Q: What does PBEsol give for C at the asymmetric 52.2° grain boundary (3 -4 0)/(2 -11 10) (Σ75) in fcc Cu (lowest arrangement found, 4.17 solute atoms per nm²) (remark: not checked against measurements; the solute changed the boundary's structure; a lower structure may exist)?
A: The segregation energy per solute, mean, from its most favourable site in bulk Cu (negative if bound) is -1.26 eV.